First-principles data

We ran LDA on r²SCAN+rVV10 geometries on a shorted capacitor of wurtzite AlN (0001) between Ru(0001) electrodes (8 cation planes thick, hcp Ru strained to fit the film, abrupt single-domain model, with 1/3 N removed for each outermost cation at its top interface, polarized toward the top interface) (remark: not checked against measurements; includes any change in the interface's reconstruction) and found that its energy change from the stoichiometric interface (relative to N2 at 0 K, uncorrected) is 3.42 eV per N removed.